Computed values

r2SCAN+rVV10 predicts that glassy SiAlOxNy (Si:Al = 70:30, O:N = 85:15) (remark: a learned potential made the glass; this method failed its lab check; its conductivities tend to be low) has a thermal conductivity at 600 K from Allen-Feldman theory of 1.28 W m-1 K-1. hybrid DFT (HSE06) predicts that a bromine-on-nitrogen substitution (Br_N) in glassy Si–N–O (40 at.% Si, 40 at.% N and 20 at.% O) (⟨…⟩ over sites) (remark: this method missed its lab check in oxides; a learned potential made the glass; only 3 of 6 sites gave a value) has an Et − EV, vertical transition -1 → 0 of 1.96 eV and a vertical (Franck–Condon) -1 → 0 transition level below the CBM of 2.74 eV.